r²SCAN gives tantalum molybdenum oxide (Ta12MoO33) in C2 an electron polaron coupling constant α of 2.49 and an e⁻ polaron binding energy of 188 meV.
HSE06 predicts that hydrogen in an interstitial position in yttrium copper telluride (YCuTe2) in P3m1 has a (-/+) CTL above the VBM of 0.24 eV and a (-/+) CTL below the CBM of 0.89 eV.
r²SCAN+rVV10 shifted to the HSE06 gap predicts that NiPS4 in P-1 has a direct contribution to the absorption coefficient at 589 nm of 30 per μm.
r²SCAN gives LaRuSbO6 in P312 a me* of 4.20 mₑ.
r²SCAN predicts that the 193Ir Mössbauer spectrum of intermetallic NaIrIn5 in P4/mmm has an Ir quadrupole splitting of 0.34 mm/s, an EFG tensor eigenvalue Vzz for Ir of 2.20 ×10²¹ V/m² and an EFG asymmetry parameter η at the Ir site of 0.00.
r²SCAN with HSE06 band edges predicts that interstitial B in Cd2B2O5 in P-1 (in the growth that favours it most) (remark: further charges may be stable) has a formation energy with the Fermi level at midgap of 1.90 eV.
r²SCAN gives rubidium plutonium oxide (Rb4PuO5) in I4/m a conduction-band density-of-states effective mass of 17 mₑ, an effective density of states in the conduction band at 300 K of 1.8e+21 per cm³, a ΔE to next CB (same spin) of 0.00 eV, a separation between the spin-up and spin-down conduction band minima of 0.35 eV, a mh of 47 mₑ and a hole DOS effective mass of 16 mₑ.
r²SCAN gives C40 niobium digermanide a 1D u_rms(Nb) at 298 K of 0.056 Å and a 1D u_rms(Ge) at 298 K of 0.068 Å.
r²SCAN gives a neutral Sb vacancy in Cu3SbSe4 in I-42m (Sb-rich) (remark: ends as Cu on Sb's site beside a vacancy of Cu) a net magnetic moment change Δμ of 0.0 Bohr magnetons.
r²SCAN predicts that HgPdP2O7 in C2/c (at a temperature of 300 K) has a wavenumber below which vibrational modes carry 90% of the heat current of 277 cm⁻¹.
r²SCAN with spin–orbit coupling gives copper tantalum oxide (Cu3Ta7O19) in P6_3/m (remark: The undoped crystal's own electrons and holes change the coefficient by 10 μV/K or more up to 10¹⁸ per cm³ at 900 K, and the second set's often at heavier doping and lower temperature too. Those values hang on the gap, and on giving electrons and holes the same relaxation time. r2SCAN usually makes a gap too narrow. In the DFT code and without spin-orbit coupling, HSE06 gives these bands a gap of 2.45 eV) an undoped Seebeck coefficient at 600 K in the density-of-states scattering model of -1127 μV/K.
r²SCAN gives intermetallic Y6RhSn2 in P-62m a Curie temperature (Tc) of 114 K, a magnetic transition temperature from mean-field theory (MFT) of 227 K and a spin-wave bandwidth of 249 meV.
r²SCAN predicts that the 197Au Mössbauer spectrum of NbPtAuZn in P4mm has an Au quadrupole splitting of -0.02 mm/s, an EFG tensor eigenvalue Vzz for Au of -0.165 ×10²¹ V/m² and an EFG asymmetry parameter η at the Au site of 0.00.
GW (G₀W₀@HSE06) gives barium silver antimonide (BaAgSb) in P6_3/mmc a calculated minimum direct band gap of 1.31 eV, a calculated Eg (with SOC) of 0.60 eV and a calculated lowest direct bandgap including spin-orbit interaction of 1.17 eV.
r²SCAN with HSE06 band edges gives an iron dopant on a hafnium site in strontium calcium hafnium oxide (Sr3CaHf4O12) in Pm (Wyckoff 2c, x = 0.49, y = 0.25, z = 0.97, in the chemical potential limit that most favors the defect) a formation energy with the Fermi level at midgap of -0.02 eV.
r²SCAN predicts that Sc4CoIn in Immm has an EFG tensor eigenvalue Vzz for Co of 8.24 ×10²¹ V/m², an EFG asymmetry parameter η at the Co site of 0.51, a magnitude of the Co quadrupole coupling constant of 83.7 MHz, a highest nuclear quadrupole resonance frequency of cobalt of 17.4 MHz, an EFG tensor eigenvalue Vzz for In of -8.89 ×10²¹ V/m² and an EFG asymmetry parameter η at the In site of 0.33.
r²SCAN gives the 193Ir Mössbauer spectrum of intermetallic BaIrGa4 in Pmma an Ir quadrupole splitting of 0.79 mm/s, an EFG tensor eigenvalue Vzz for Ir of 5.03 ×10²¹ V/m² and an EFG asymmetry parameter η at the Ir site of 0.34.
r²SCAN gives LiPuNS in R-3m a cohesive energy of 4.80 eV per atom and a calculated density of 7.61 g/cm3.
r²SCAN predicts that the 193Ir Mössbauer spectrum of intermetallic Mg6Rh2Ir in P-3m1 has an Ir quadrupole splitting of -0.11 mm/s, an EFG tensor eigenvalue Vzz for Ir of -0.68 ×10²¹ V/m² and an EFG asymmetry parameter η at the Ir site of 0.00.
r²SCAN+rVV10 gives rhenium nitride tetrachloride (ReNCl4) in I4 a 1D u_rms(Re) at 0 K of 0.035 Å, a 1D u_rms(N) at 0 K of 0.063 Å and a 1D u_rms(Cl) at 0 K of 0.062 Å.
r²SCAN with spin–orbit coupling gives GeSeS in P2_1/c an intrinsic carrier density at 900 K of 1.2e+15 per cm³.
r²SCAN gives Ag3AsO4 in R3c a 1D u_rms(Ag) at 298 K of 0.168 Å, a 1D u_rms(As) at 298 K of 0.111 Å and a 1D u_rms(O) at 298 K of 0.141 Å.
r²SCAN predicts that amorphous Ga13Se87 has a total dielectric constant (electronic + ionic) of 11.309.
r²SCAN predicts that copper(II) hydrogen phosphate (CuHPO4) in R-3 (at a temperature of 300 K) has a phonon thermal conductivity of 3.2 W/(m K), a lattice contribution to thermal conductivity in the isotopically pure limit of 3.2 W/(m K), a lattice contribution to the thermal diffusivity of 1.5 mm²/s and a heat-capacity-weighted anharmonic phonon linewidth as a percentage of frequency of 1.7.
HSE06 with spin–orbit coupling predicts that holes in mercury cadmium oxide (HgCd2O3) in Imm2 has a S (300 K, doping 1e+18 cm⁻³) of 582 μV/K, a S (300 K, doping 1e+19 cm⁻³) of 410 μV/K, a S (300 K, doping 1e+20 cm⁻³) of 237 μV/K and a S (300 K, doping 1e+21 cm⁻³) of 102 μV/K.
r²SCAN gives Cr3O4 in I41/amd a ΘCW of -42 K.
r²SCAN with HSE06 band edges predicts that a vanadium dopant on an yttrium site in BaY2Si2O7F2 in P-1 (on the 2i (0.17, 0.2, 0.62) site) has a no-phonon line energy for hole trapping by the defect in charge state -1 of 4.12 eV, a relaxation energy for hole capture in charge state -1 of 1.22 eV, an average phonon energy for hole capture in charge state -1 of 69 meV, a lower bound on the electron–phonon coupling strength (Huang–Rhys S) for hole capture at defect charge -1 of 17.6, a classical activation energy for non-radiative capture of a hole by the defect with charge -1 of 1.72 eV and an emission peak energy for radiative hole capture in charge state -1 of 2.90 eV.
r²SCAN with spin–orbit coupling gives intermetallic Mn2VGa in P4/mmm a Mn orbital moment for magnetization along the c axis of 0.010 Bohr magnetons and an orbital moment per Mn atom (M ∥ a) of 0.011 Bohr magnetons.
r²SCAN+rVV10 with HSE06 band edges predicts that the R-3m Sr2NBr (0001)/P3_121 BiPO4 (0001) heterojunction (remark: this method missed its lab check) has a conduction band offset (film relative to the substrate) of 1.15 eV.
r²SCAN gives intermetallic Y5Ga2 in C2/c a Curie temperature (Tc) of 206 K, a magnetic transition temperature from mean-field theory (MFT) of 319 K and a ΘCW of 313 K.
HSE06 with spin–orbit coupling predicts that TaSe3 in P21/m has a thermopower S (undoped, T = 900 K) of 5 μV/K.
HSE06 with spin–orbit coupling gives holes in La2GaN3 in C2/c a maximum PF/τ at 300 K with a Seebeck coefficient of at least 100 μV/K in magnitude of 12 ×10¹⁰ W/(m K² s).